Computed values

At the LAK level, ZrHfSr2O6 (P4/mmm, #123) (remark: doubtful) shows an orientationally averaged effective hole mass (harmonic average) of 1.297 m0.

At the r²SCAN level, Hf3Si3N8 (Imm2, #44) (at 8 gigapascals) (remark: doubtful) shows an orientationally averaged effective hole mass (harmonic average) of 2.185 m0.

According to LDA, Sn3CdO4 (P4mm, #99) (remark: doubtful) has an orientationally averaged effective hole mass (harmonic average) of 0.903 m0.

According to r²SCAN, PbGeO2 (Cm, #8) has an orientationally averaged effective hole mass (harmonic average) of 2.173 m0.

At the optB86b-vdW level, Zr3SiO8 (P2/m, #10) (cell parameters taken from Sn3SiO8) shows an orientationally averaged effective hole mass (harmonic average) of 2.353 m0.

According to LDA, Cu2InAlO4 (C2/m) (-1.6% uniaxial strain along [010]) (remark: doubtful) has an orientationally averaged effective hole mass (harmonic average) of 2.034 m0.

According to AM05, TiO2(B) (C2/m) (+1.6% biaxial strain in the (001) plane) (remark: doubtful) has an orientationally averaged effective hole mass (harmonic average) of 3.972 m0. As measured, unstrained TiO2 (anatase, I41/amd) has a hole mass of 0.8 m_e (298 K).

According to rSCAN, ordered MoS0.5Se1.5 (P3m1, #156) ((0001) plane strained biaxially by -1%) has an orientationally averaged effective hole mass (harmonic average) of 0.964 m0.